According to r²SCAN, trigonal NiCu₃Ag₂ (space group P3̄m1) (-1% uniaxial strain along [0001]) has a N(E) within ~0.2 eV of E_F of 0.446 states/eV per atom, a strain energy per atom of 0.598 meV/atom and a stress along the uniaxial loading direction (positive for tension) of -1.736 GPa.

According to LDA, rhombohedral Ti₂PdN (space group R3m) has a N(E) within ~0.2 eV of E_F of 0.790 states/eV per atom and a Fermi-surface average of v_F of 2.399 10⁵ m/s.

At the r²SCAN level, tetragonal V₂Sn (space group I4/mmm) shows a N(E) within ~0.2 eV of E_F of 0.639 states/eV per atom, a Fermi-surface average of v_F of 3.363 10⁵ m/s, a polycrystalline shear modulus in the Voigt-Reuss-Hill approximation of 77.29 GPa, a polycrystalline Young's modulus (Hill) of 199.8 GPa, a second-order elastic constant C11 of 238.8 GPa and a second-order elastic constant C12 of 134.5 GPa.

At the mBEEF level, tetragonal Co₂NbSi₂ (space group I4/mmm) (+2.4% biaxial strain in the (100) plane) shows a N(E) within ~0.2 eV of E_F of 0.444 states/eV per atom, a strain energy per atom of 16.46 meV/atom and a mean in-plane stress (negative in compression) of 8.956 GPa.